Computed values

[HSE06-D3//r2SCAN+rVV10] Hf(NMe2)4 adsorbed on fluorinated bixbyite In2O3(111), with 3.4 bridging F per nm², 0.56 intact molecules per nm² (remark: not checked against measurements; a bond of the surface opens): energy of adsorption, negative when adsorption is favorable = -3.08 eV
[r2SCAN+rVV10//rev-vdW-DF2] CH3 adsorbed on Rh(111) precovered with 6.0 CH3 per nm², 1.01 nm² cell (remark: the same calculation in rev-vdW-DF2 missed its lab check on clean surfaces; the slab's lower magnetic state isn't used): Ead (negative = bound) = -1.94 eV, change in E_ads with respect to the pristine surface (positive = less strongly bound) = 0.19 eV
[rev-vdW-DF2] HCOOH adsorbed on Mo(110) precovered with 5.3 Br per nm², 1.12 nm² cell (remark: this method missed its lab check on clean surfaces; the layer rearranges into a higher form than its reference, and a lower one may exist): Ead (negative = bound) = -1.04 eV, change in E_ads with respect to the pristine surface (positive = less strongly bound) = 0.65 eV
[ωB97M-V//r2SCAN+rVV10] acetic acid adsorbed on fluorinated rutile SnO2(110), with 4.7 terminal F and 4.7 bridging F per nm², 0.78 intact molecules per nm² (remark: not checked against measurements; depends on the slab's thickness): energy of adsorption, negative when adsorption is favorable = -0.95 eV
[RPA@PBEsol//r2SCAN+rVV10] TiCl4/a-Al2O3 with 7.2 surface OH groups per nm², 0.90 intact molecules per nm² (remark: not checked against measurements; one small patch, and a learned potential made the glass; the surface is metastable, as it has a lower form): energy of adsorption, negative when adsorption is favorable = -1.20 eV
[ωB97M-V//r2SCAN+rVV10] H2O2 adsorbed on Si(100)-(2×1), with one Cl on each dimer atom, coverage 0.85 per nm², intact (remark: not checked against measurements; at best metastable, as a reacted form is lower in r2SCAN+rVV10): energy of adsorption, negative when adsorption is favorable = -0.34 eV
[r2SCAN+rVV10//rev-vdW-DF2] SiClI3 adsorbed on the Si-terminated (10-11) surface of hexagonal MoSi2 (remark: the same calculation in rev-vdW-DF2 missed its lab check): Ead (negative = bound) = -0.72 eV, reaction energy of formation from gaseous HCl, SiH4, HI and H2 = -3.58 eV
[ωB97M-V//r2SCAN+rVV10] Fe(CO)5 adsorbed on α-cristobalite SiO2(101) with 4.9 single silanols per nm², coverage 0.61 per nm², intact (remark: the same calculation in r2SCAN+rVV10 missed its lab check): energy of adsorption, negative when adsorption is favorable = -0.55 eV
[RPBE-D3//r2SCAN+rVV10] NO on AlN(0001) with 75% of top Al sites capped by NH2 and 25% by NH3, 1.00 intact molecules per nm² (remark: not checked against measurements; the slab has an unscreened polarization field): energy of adsorption, negative when adsorption is favorable = -0.23 eV
[HSE06-D3//r2SCAN+rVV10] ZnEt2 adsorbed on bare monoclinic HfO2(-111), 0.76 intact molecules per nm² (remark: not checked against measurements): energy of adsorption, negative when adsorption is favorable = -1.67 eV
[HSE06-D3//r2SCAN+rVV10] SnCl4/monolayer MoS2, freestanding, 0.72 intact molecules per nm² (remark: not checked against measurements): energy of adsorption, negative when adsorption is favorable = -0.70 eV
[rev-vdW-DF2] ring-closed CH(SiCl3)CHCHCHCH adsorbed on the silicon-terminated (111) face of NiSi2 (remark: this method missed its lab check): Ead (negative = bound) = -1.49 eV, reaction energy of formation from gaseous HCl, SiH4, CH4 and H2 = 1.95 eV
[rev-vdW-DF2] WO2I2 adsorbed on W(110) (remark: this method missed its lab check; some starts fell apart, so it may be short-lived): Ead (negative = bound) = -5.42 eV, energy of formation from W(s), HI(g), H2O(g) and H2(g) = -6.17 eV
[rev-vdW-DF2] SiPh(OMe)3 adsorbed on TiN(111), with a full layer of NH in the places of the next N, 0.68 intact molecules per nm² (remark: not checked against measurements; an idealized termination): energy of adsorption, negative when adsorption is favorable = -0.77 eV
[rev-vdW-DF2//r2SCAN+rVV10] C2H6/Cl/Si0.5Ge0.5(100)-(2×1) with 1 ML Cl, i.e. one Cl per surface dimer atom, 0.82 intact molecules per nm² (remark: not checked against measurements; one random arrangement of the alloy): energy of adsorption, negative when adsorption is favorable = -0.15 eV
[optB88-vdW//rev-vdW-DF2] N2 on Hf/N-terminated HfN(100) (remark: the same calculation in rev-vdW-DF2 missed its lab check; the program warned about an electronic state): Ead (negative = bound) = -0.75 eV, reaction energy of formation from gaseous NH3 and gaseous H2 = 0.80 eV